Simulation summary

crystal	space group	case	method	remark	result
alpha-aluminum(III) oxide	-	Zr-for-Al substitution neighboring a F-for-O substitution, charge +1, spin 1/2, about C1 symmetry, nucleus: Al with 5 O at 1.76 to 2.00 Å, 2.9 Å from the atom with the most spin	r²SCAN on HSE06 geometries	the isotropic part lacks core polarization	²⁷Al Fermi contact coupling A$_{iso}$ 19.0 MHz; ²⁷Al dipolar hyperfine coupling b (A$_∥$ = a$_{iso}$ + 2b) 4.34 MHz
hydroxylated m-HfO$_2$(-111) with terminal and bridging OH coverages of 2.3 and 2.3 nm⁻²	-	C atom (in C5CrO5; bonded to O and Cr; C-O 1.14 Å, C-Cr 1.93 Å; one of 4 alike) of the adsorbed product of the step Cr(CO)6 → Cr(CO)5* + CO, coverage 0.76 per nm²	HSE06 ΔSCF on r²SCAN+rVV10 geometries	its lab check passed, but had no case like this; the product may have lower forms; less sure, as electrons probably drifted into a level that the hole pulls down	C 1s BE (vs. E$_{vac}$ of the adsorbate-free surface, one-point calibration to experiment) 292.82 eV
beta-gallium sesquioxide	#12	Zr-for-Ga substitution neighboring a Ca-for-Ga substitution, in its lowest form at each charge	HSEsol	the supercell may bias an open shell's anisotropy; not checked against measurements	rate of change of the formation energy with equibiaxial tensile strain in (001), charge +1, Fermi level at the top of the valence band -316 meV/%; strain sensitivity of the charged-state formation energy at the VBM, q = +1, uniaxial tensile stress along [100], signed per unit tensile strain -56 meV/%
amorphous InGaO_x (In/Ga = 3/1)	-	O atom (bonded to 1 In and 2 Ga; 3.34 Å from the defect) at interstitial H (charge -1; as H on metal; nearest metals Ga at 1.6 Å, Ga at 2.9 Å, In at 2.9 Å, In at 3.0 Å and Ga at 3.2 Å)	r²SCAN	not checked against measurements; a learned potential made the glass; usually not the lowest form at this charge; without the cell's charged background, about 0.2 eV higher per unit of positive charge; with the core hole its sign may differ	initial-state chemical shift of the O 1s binding energy from its mean in the defect-free film 0.43 eV; change in the atom's initial-state O 1s binding energy on introducing the defect 0.00 eV
a-InGaZnO (In:Ga:Zn = 2:3:1)	-	O atom (bonded to 2 In and 1 Ga; 3.57 Å from the defect) at an O vacancy holding one H (charge -1; as H on metal; the missing O was bonded to 3 In; nearest metals In at 1.8 Å, In at 2.3 Å, In at 2.5 Å, Zn at 2.9 Å and Ga at 3.0 Å)	LAK on r²SCAN geometries	such values missed their lab check; a learned potential made the glass; metals trap two of the electrons, and in HSE06 such forms are almost never as stable as charge +1	NQCC C_Q for ¹⁷O 4.09 MHz
Ru (elemental ruthenium)	#194	ordered alloy formed by replacing 1 out of every 16 Ru atoms with Ca, neutral Ru15Ca cell of symmetry P-6m2, in tension along [0001], other stresses relaxed	GGA-PBEsol	-	tensile stress (true) at 15% extension 30.6 GPa; tensile stress (true) at 17.5% extension 30.6 GPa; tensile stress (true) at 20% extension 30.0 GPa; tensile stress (true) at 22.5% extension 29.0 GPa
scission of surface-bound RhCl(CO)$_2$ into surface-bound RhCl(CO) and CO on Rh(211) predosed with B to 10.3 atoms/nm²	-	1.07 nm² cell	harmonic transition-state theory on RPBE//rev-vdW-DF2	it may split as it lands; may be too fast, as any rise to the separated fragments isn't counted	decadic logarithm of the forward rate coefficient in s⁻¹ at 200 °C 10.7; decadic logarithm of the forward rate coefficient in s⁻¹ at 300 °C 11.1; decadic logarithm of the forward rate coefficient in s⁻¹ at 400 °C 11.4
alpha-gallium mononitride	-	Ge-for-Ga substitution neighboring a Fe-for-Ga substitution, charge 0, spin 2, about C1 symmetry, nucleus: Ga with 4 N at 1.91 to 1.96 Å, 3.19 Å from the atom with the most spin	r²SCAN on HSE06 geometries	-	⁶⁹Ga quadrupole coupling constant -9.81 MHz; spin-up minus spin-down electron count in the atom's Voronoi cell 0.006 electrons
amorphous InZnO_x (In/Zn = 1/5)	-	O atom (neighbours Zn at 1.91 Å (which has 4 O), Zn at 1.96 Å (4 O), Zn at 2.02 Å (4 O), Zn at 2.02 Å (3 O); 2.6 Å from the defect) at an O vacancy holding one H (charge -1; as H on metal; the missing O was bonded to 4 Zn; nearest metals Zn at 1.7 Å, Zn at 1.8 Å, Zn at 1.9 Å, Zn at 2.1 Å and Zn at 3.2 Å)	HSE06 on r²SCAN geometries	such values missed their lab check; a learned potential made the glass; it may ionize in a larger cell; metals trap two of the electrons, and in HSE06 such forms are almost never as stable as charge +1; the sign means little, as η is near 1	NQCC C_Q for ¹⁷O -2.45 MHz; electric field gradient asymmetry parameter 0.99
Sc/W co-substituted rutile TiO$_2$ (2 Sc and 1 W per 16 f.u., each replacing one Ti)	-	lowest arrangement found, stress-free, space group Cm	r²SCAN+rVV10	not checked against measurements; the rutile cell can't hold a distortion that may lower it	O character of the VBM 0.97; titanium character of the conduction-band-edge states 0.70; tungsten character of the conduction-band-edge states 0.17; oxygen character of the conduction-band-edge states 0.10
BP (F-43m) with C on 6.25% of the B sites (2.7×10²¹ cm⁻³)	-	periodic array of neutral dopants, at the undoped r2SCAN lattice, no spin-orbit coupling	HSE06 on r²SCAN geometries	not checked against measurements	E$_F$ − E$_C$ (rigid-band approximation, undoped host at the same electron concentration) 0.476 eV; DOS at the Fermi level in the rigid-band approximation (undoped host, same electron density) 9.5e+21 per eV per cm³
2H-MoTe2 (P63/mmc) with Sb on 6.25% of the Te sites (1.6×10²¹ cm⁻³)	-	bulk layered crystal, periodic array of neutral dopants, at the undoped r2SCAN+rVV10 lattice, no spin-orbit coupling	r²SCAN on r²SCAN+rVV10 geometries	not checked against measurements; its carriers are neither clearly free nor bound	E$_c$(K) − E$_{CBM}$ in the undoped host 0.139 eV; change on doping in the energy of the conduction valley at K relative to the band edge 0.016 eV; energy depth of the K valence valley under the valence band edge, undoped host 0.071 eV